Formula & Space group & System & Method & Remark & Result \\
\hline
a free-standing (111) film of 5 cation layers cut from cubic P-43m HfO2 & - & with 4 H2O taken up on each face per 44 Å² cell & r2SCAN+rVV10 & not checked against measurements; the film left that phase as it relaxed, and what it became depends on the search & slab energy in excess of the bulk crystal and free H$_{2}$O at 0 K, divided by the total area of both surfaces -0.495 J m-2; total energy referenced to the bulk monoclinic (P21/c) crystal and isolated H$_{2}$O molecules at T = 0 K 15.1 meV per cation \\
F-decorated Σ3(112)/[1-10] STGB in fcc-Ir & - & on Ir sites, solute coverage 5.52 atoms/nm² & DFT-r2SCAN & - & nearest-neighbor F-Ir distance (shortest) 2.12 Å; Bader charge q$_{B}$ of the F impurity -0.63 e; expansion normal to the boundary relative to the clean boundary -0.03 Å \\
shorted LaNiO$_{3}$(001)/BaTiO$_{3}$(001)/LaNiO$_{3}$(001) MFM stack (tetragonal P4mm ferroelectric, NiO$_{2}$ electrode termination) & - & single-domain BaO-terminated slab, 17 cation layers thick, cubic perovskite LaNiO$_{3}$ constrained to the slab's in-plane lattice, abrupt contacts & self-consistent HSE06 on r2SCAN+rVV10 geometries & not checked against measurements; sensitive to spin; a band edge is near the Fermi level in r2SCAN+rVV10, so carriers may spill into the film; a hybrid is unreliable in the metal & out-of-plane electric field in the film (negative when opposite to the polarization) -3.5 MV/cm \\
NbSi$_{2}$ & #180 & single additional Ga atom, occupying a Si site after displacing its Si atom & DFT-r2SCAN & - & μ(Ga) 0 Bohr magnetons; relaxation volume 20.1 Å3; shortest Ga-Si interatomic distance 2.26 Å; shortest Ga-Nb interatomic distance 2.52 Å \\